Computed values

GGA-PBEsol gives tetragonal PbGe<sub>4</sub>SeTe<sub>4</sub> in I4/mmm, tetragonal (remark: doubtful: the gap is so narrow that the bands may be inverted) a direction-averaged hole mass m<sub>h</sub> (harmonic mean) of 0.149 m0.
AM05 gives Mg2ScTaO6 in R3 a direction-averaged hole mass m<sub>h</sub> (harmonic mean) of 2.057 m0.
GGA-PBEsol predicts that Mg2Ag4Si2Se5S3 in P1 has a direction-averaged hole mass m<sub>h</sub> (harmonic mean) of 0.560 m0, a G<sub>VRH</sub> of 15.09 GPa, a VRH Young's modulus of 41.46 GPa, a highest Γ-point phonon frequency of the simulation cell of 495.0 cm⁻¹, a MgAg<sub>2</sub>SiSe<sub>4</sub>–MgAg<sub>2</sub>SiS<sub>4</sub> mixing energy (Pmn21 endmembers as reference) of 6.024 meV per atom and a Voigt-Reuss-Hill Poisson ratio ν<sub>VRH</sub> of 0.374.
r²SCAN predicts that rhombohedral MgCd<sub>2</sub>WO<sub>6</sub> in R3, rhombohedral has a direction-averaged hole mass m<sub>h</sub> (harmonic mean) of 2.508 m0, a G<sub>VRH</sub> of 70.13 GPa, a VRH Young's modulus of 180.4 GPa, an elastic stiffness c11 of 273.9 GPa and an elastic stiffness c12 of 126.2 GPa.